Crystal  Symmetry  Case  Method  Result
Al3 Fe1 Ti2  P6₃/mmc, #194  neutral Ti-site vacancy (V_Ti), 36-atom cell, from the pure elements  PBEsol  formation energy 2.60 eV
Ba5 Bi2 P1  P-1, #2  substitutional Pb on the Bi site (Pb_Bi), 1 in 8  MS1  mean density of states in a window of roughly ±0.4 eV centred on EF 0.506 states/eV per atom
B1 C1 Co1 La1  Cc, #9  -  MACE-MPA-0 (machine-learned potential)  heat of formation -0.35 eV atom⁻¹
I4 Nb1 Se48 Ta11  P2, #3  -  PET-OMat-S (machine-learned potential)  mean atomic volume 29.2 Å³/atom